Calculated properties

When an O atom (neighbours Zn at 2.09 Å (which has 4 O), In at 2.28 Å (6 O), In at 2.30 Å (6 O), In at 2.40 Å (5 O), In at 2.46 Å (5 O); H at 2.10 Å; 2.1 Å from the defect) with the most spin in its sphere at interstitial H (charge 0; as H on metal; nearest metals Zn at 1.8 Å, In at 2.2 Å, In at 3.0 Å, Zn at 3.1 Å and Zn at 3.3 Å) in amorphous InGaZnO4 of low density (5.53 g/cm³) is calculated with LAK on r2SCAN geometries (remark: a learned potential made the glass; the structure isn't a minimum in HSE06; this form is never the stable one in HSE06), the oxygen-17 isotropic hyperfine coupling (HFC) is -87.0 MHz, the ¹⁷O hyperfine coupling A_xx (smallest-magnitude principal value) is -39.0 MHz, the principal ¹⁷O HFCC (middle in magnitude) is -40.0 MHz and the largest-magnitude principal value of the ¹⁷O hyperfine tensor is -181 MHz.